Calculated properties

At the HSE06@PBE level, the V_O⁰ defect (3-fold site) in Na2Zn2O3 (P21/c, monoclinic) (supercell size: 28 atoms) shows a calculated widest gap near the Fermi level of 2.640 eV and a calculated gap between filled and empty levels of 2.640 eV.